## zinc-blende CdTe, Bi atom occupying a Te lattice site (BiTe)
DD-RSH-CAM results
nearest-neighbour Bi–Cd distance, charge state +1: 2.89 Å
distance of the Bi atom from the lattice site, charge +1: 0.09 Å
nearest-neighbour Bi–Cd distance, charge state 0: 2.81 Å
distance of the Bi atom from the lattice site, charge 0: 0.02 Å